Calculated properties

| Crystal | System | Theory | Result |
|---|---|---|---|
| gaseous SiF3(iPr-amd)⁺ | doublet, cation of: (N,N'-diisopropylacetamidinato)trifluorosilane | ωB97X-D3(BJ) | Hirshfeld charge on the Si atom 0.59 e; least positive Hirshfeld charge on one F atom -0.18 e; most positive Hirshfeld charge on one F atom -0.17 e; Hirshfeld charge on the N,N'-diisopropylacetamidinato ligand 0.94 e; Hirshfeld spin population on the Si atom 0.02; Hirshfeld spin population on each F atom 0.00 |
| gaseous SiMe3(hfac) | name: (hexafluoroacetylacetonato)trimethylsilane | ωB97X-D3(BJ) | Hirshfeld charge on the Si atom 0.45 e; Hirshfeld charge on each methyl ligand -0.08 e; Hirshfeld charge on the hexafluoroacetylacetonato ligand -0.22 e |